Calculated properties

r2SCAN+rVV10 predicts that ZrBa$_4$Se$_6$ in R-3c, No. 167 has a vibrational Helmholtz free energy at 50 K of 20 meV atom⁻¹, a vibrational Helmholtz free energy at 100 K of 13 meV atom⁻¹, a vibrational Helmholtz free energy at 200 K of -14 meV atom⁻¹, a vibrational Helmholtz free energy at 298 K of -53 meV atom⁻¹, a vibrational Helmholtz free energy at 600 K of -217 meV atom⁻¹ and a vibrational Helmholtz free energy at 1000 K of -494 meV atom⁻¹. r2SCAN+rVV10 predicts that Ge$_2$SeS in R3m, No. 160 has a vibrational Helmholtz free energy at 50 K of 28 meV atom⁻¹, a vibrational Helmholtz free energy at 100 K of 22 meV atom⁻¹, a vibrational Helmholtz free energy at 200 K of -2 meV atom⁻¹, a vibrational Helmholtz free energy at 298 K of -37 meV atom⁻¹, a vibrational Helmholtz free energy at 600 K of -187 meV atom⁻¹ and a vibrational Helmholtz free energy at 1000 K of -444 meV atom⁻¹. r2SCAN+rVV10 predicts that CdZnSe2 in Cm has a vibrational Helmholtz free energy at 50 K of 25 meV atom⁻¹, a vibrational Helmholtz free energy at 100 K of 18 meV atom⁻¹, a vibrational Helmholtz free energy at 200 K of -6 meV atom⁻¹, a vibrational Helmholtz free energy at 298 K of -42 meV atom⁻¹, a vibrational Helmholtz free energy at 600 K of -196 meV atom⁻¹ and a vibrational Helmholtz free energy at 1000 K of -460 meV atom⁻¹. r2SCAN+rVV10 predicts that BSF in P2$_1$/m, No. 11 has a vibrational Helmholtz free energy at 50 K of 82 meV atom⁻¹, a vibrational Helmholtz free energy at 100 K of 81 meV atom⁻¹, a vibrational Helmholtz free energy at 200 K of 71 meV atom⁻¹, a vibrational Helmholtz free energy at 298 K of 55 meV atom⁻¹, a vibrational Helmholtz free energy at 600 K of -27 meV atom⁻¹ and a vibrational Helmholtz free energy at 1000 K of -188 meV atom⁻¹. r2SCAN meta-GGA gives Cs2RuO4 in Pnma a vibrational Helmholtz free energy at 50 K of 45 meV atom⁻¹, a vibrational Helmholtz free energy at 100 K of 38 meV atom⁻¹, a vibrational Helmholtz free energy at 200 K of 14 meV atom⁻¹, a vibrational Helmholtz free energy at 298 K of -19 meV atom⁻¹, a vibrational Helmholtz free energy at 600 K of -161 meV atom⁻¹ and a vibrational Helmholtz free energy at 1000 K of -406 meV atom⁻¹. r2SCAN meta-GGA gives stannite-type copper cobalt tin selenide a vibrational Helmholtz free energy at 50 K of 26 meV atom⁻¹, a vibrational Helmholtz free energy at 100 K of 21 meV atom⁻¹, a vibrational Helmholtz free energy at 200 K of -1 meV atom⁻¹, a vibrational Helmholtz free energy at 298 K of -35 meV atom⁻¹, a vibrational Helmholtz free energy at 600 K of -181 meV atom⁻¹ and a vibrational Helmholtz free energy at 1000 K of -435 meV atom⁻¹. r2SCAN meta-GGA gives Ho3TaO7 in C2221 a vibrational Helmholtz free energy at 50 K of 61 meV atom⁻¹, a vibrational Helmholtz free energy at 100 K of 59 meV atom⁻¹, a vibrational Helmholtz free energy at 200 K of 47 meV atom⁻¹, a vibrational Helmholtz free energy at 298 K of 28 meV atom⁻¹, a vibrational Helmholtz free energy at 600 K of -68 meV atom⁻¹ and a vibrational Helmholtz free energy at 1000 K of -251 meV atom⁻¹. r2SCAN meta-GGA predicts that LaOBr (lanthanum oxide bromide) in P4/nmm, No. 129 has a vibrational Helmholtz free energy at 50 K of 37 meV atom⁻¹, a vibrational Helmholtz free energy at 100 K of 32 meV atom⁻¹, a vibrational Helmholtz free energy at 200 K of 13 meV atom⁻¹, a vibrational Helmholtz free energy at 298 K of -16 meV atom⁻¹, a vibrational Helmholtz free energy at 600 K of -147 meV atom⁻¹ and a vibrational Helmholtz free energy at 1000 K of -380 meV atom⁻¹. r2SCAN meta-GGA predicts that IrLa$_6$O$_{12}$ in R-3, No. 148 has a vibrational Helmholtz free energy at 50 K of 52 meV atom⁻¹, a vibrational Helmholtz free energy at 100 K of 50 meV atom⁻¹, a vibrational Helmholtz free energy at 200 K of 38 meV atom⁻¹, a vibrational Helmholtz free energy at 298 K of 18 meV atom⁻¹, a vibrational Helmholtz free energy at 600 K of -85 meV atom⁻¹ and a vibrational Helmholtz free energy at 1000 K of -277 meV atom⁻¹. r2SCAN+U predicts that NiTi2O5 in Cmcm has a vibrational Helmholtz free energy at 50 K of 70 meV atom⁻¹, a vibrational Helmholtz free energy at 100 K of 69 meV atom⁻¹, a vibrational Helmholtz free energy at 200 K of 62 meV atom⁻¹, a vibrational Helmholtz free energy at 298 K of 48 meV atom⁻¹, a vibrational Helmholtz free energy at 600 K of -31 meV atom⁻¹ and a vibrational Helmholtz free energy at 1000 K of -190 meV atom⁻¹. r2SCAN meta-GGA predicts that gunningite (ZnSO$_4$·H$_2$O) has a vibrational Helmholtz free energy at 50 K of 139 meV atom⁻¹, a vibrational Helmholtz free energy at 100 K of 138 meV atom⁻¹, a vibrational Helmholtz free energy at 200 K of 131 meV atom⁻¹, a vibrational Helmholtz free energy at 298 K of 118 meV atom⁻¹, a vibrational Helmholtz free energy at 600 K of 51 meV atom⁻¹ and a vibrational Helmholtz free energy at 1000 K of -84 meV atom⁻¹. r2SCAN meta-GGA gives NbNaS$_2$ in P6$_3$/mmc, No. 194 a vibrational Helmholtz free energy at 50 K of 46 meV atom⁻¹, a vibrational Helmholtz free energy at 100 K of 44 meV atom⁻¹, a vibrational Helmholtz free energy at 200 K of 33 meV atom⁻¹, a vibrational Helmholtz free energy at 298 K of 13 meV atom⁻¹, a vibrational Helmholtz free energy at 600 K of -91 meV atom⁻¹ and a vibrational Helmholtz free energy at 1000 K of -286 meV atom⁻¹.